monoclinic gallium oxide, In incorporated on the Ga sublattice, oct. Ga site, charge state 0 / r2SCAN / on-site spring constant k_min of indium in the most compliant direction 15.2 eV/Å² / on-site IFC of In (intermediate axis) 22.2 eV/Å² / In self-force constant along the stiffest principal axis 25.0 eV/Å²